DFT results

Task: estimate the DFT (r2SCAN) result for the tetragonal SrAg₂Sn₂ (101) surface (I4/mmm).
Answer: surface energy 0.72 J/m²

Task: estimate the DFT (r2SCAN) result for the (101) surface of In2TeO6 (P42/mnm).
Answer: surface energy 1.35 J/m²

Task: estimate the r2SCAN+rVV10 result for the (101) surface of HgBeTe2 (I-42d).
Answer: surface energy 0.55 J/m²

Q: What does DFT (r2SCAN) give for the monoclinic MgAs₂Se₄ (101̄) surface (C2/m)?
A: The surface energy is 0.11 J/m².